First-principles data

r2SCAN+rVV10//rev-vdW-DF2 predicts that the reaction Ru(CH3)Cp(CO)2* → Ru(CH2)Cp(CO)2* + H* on Ru(0001) precovered with 10.1 O per nm² (1.59 nm² cell) (remark: the same calculation in rev-vdW-DF2 missed its lab check on clean surfaces' barriers; the clean surface was searched harder than the layer; it binds differently on the clean surface) has an energy of the transition state less that on the clean surface, both relative to the gas of 3.09 eV.